Simulation summary

adsorbate-free 4H-SiC(11$\bar{2}$0) surface, Hf atom (bonded to 4 Cl, and to C of the surface) of intact adsorbed HfCl4, adsorbed at an areal density of 0.93/nm²
functional: r2SCAN+rVV10
smallest bonded Hf–Cl distance: 2.32 Å
maximum Hf–Cl bond length: 2.59 Å
d(Hf–C_surf): 2.17 Å
vertical distance above the highest heavy atom of the adsorbate-free surface: 2.1 Å